First-principles data

| Compound | Symmetry | Theory | Remark | Average electron effective mass [m0] |
|---|---|---|---|---|
| Ge7Si3 | R3m, No. 160 | DFT (PBE) | doubtful | 0.05 |